* rutile titanium dioxide, Ir on the Ti site, charge +2, spin 3/2, about D2h symmetry, nucleus: Ti with 6 O at 1.86 to 2.06 Å, 3.06 Å from the atom with the most spin, mean of 2 alike: PBEsol on HSE06 geometries (remark: hardly checked against measurements for such a metal) isotropic ⁴⁷Ti hyperfine coupling a -3.74 MHz, axial ⁴⁷Ti hyperfine coupling b (A∥ = a + 2b) -0.75 MHz
* orthorhombic hafnia (space group Pca21), Ti on the Hf site, charge +1, spin 1/2, about C1 symmetry, nucleus: Ti with 7 O at 1.89 to 2.26 Å, part of the defect, 2.14 Å from the atom with the most spin: r2SCAN on HSE06 geometries (remark: transition-metal guests' couplings missed their lab check; a lower, rearranged state exists; much of the isotropic part may be the PAW potential's error; the electron may be partly the host's own; the orbital term is left out, and may be large; in a test radical the isotropic part was over 25% off the all-electron value) isotropic ⁴⁷Ti hyperfine coupling a 5.35 MHz
* HZO (space group Pc), Ti on the Hf site complexed with F on the O site, polar orthorhombic phase, Hf and Zr in alternate (001) planes, charge +2, spin 1/2, on the O site with 1 Hf and 2 Zr at a mean 2.11 Å, about C1 symmetry, nucleus: Ti with 6 O at 1.88 to 2.11 Å and 1 F at 2.44 Å, part of the defect, 2.1 Å from the atom with the most spin: HSE06 (remark: transition-metal guests' couplings missed their lab check; much of the isotropic part may be the PAW potential's error; the orbital term is left out, and may be large) isotropic ⁴⁷Ti hyperfine coupling a 4.56 MHz
* wurtzite aluminum nitride, Zn on the Al site complexed with Ti on the Al site, charge -1, spin 1/2, about Cs symmetry, nucleus: Ti with 4 N at 1.90 to 2.10 Å, part of the defect and with the most spin: PBEsol on HSE06 geometries (remark: transition-metal guests' couplings missed their lab check; much of the isotropic part may be the PAW potential's error; the orbital term is left out, and may be large) isotropic ⁴⁷Ti hyperfine coupling a 28.6 MHz
* rock-salt magnesium oxide, O monovacancy complexed with Ti on the Mg site, charge +1, spin 1/2, about C2v symmetry, nucleus: Ti with 5 O at 2.01 to 2.13 Å, part of the defect and with the most spin: DD-PBE0 on HSE06 geometries (remark: transition-metal guests' couplings missed their lab check; much of the isotropic part may be the PAW potential's error; the orbital term is left out, and may be large) isotropic ⁴⁷Ti hyperfine coupling a 33.2 MHz
* tetragonal STO, Co on the Ti site, charge -1, spin 2, about C1 symmetry, nucleus: Ti with 6 O at 1.84 to 2.04 Å, 3.87 Å from the atom with the most spin, mean of 3 alike: DD-PBE0 on HSE06 geometries (remark: hardly checked against measurements for such a metal; the ground state is unsure; some of the distortion may be the host's own) isotropic ⁴⁷Ti hyperfine coupling a -1.74 MHz, axial ⁴⁷Ti hyperfine coupling b (A∥ = a + 2b) -0.29 MHz